Simulation summary

According to LDA on r2SCAN+rVV10 geometries, an isolated TiO2(001) slab of 2 cation layers cleaved from bulk anatase (I41/amd) (bare) (remark: not checked against measurements; these methods wrongly put other TiO2 phases below rutile) has a ΔE vs. bulk rutile (P42/mnm) of 1126.6 meV per cation and a relative energy of the corresponding bulk phase (bulk rutile, P42/mnm, taken as zero) of -35.8 meV per cation.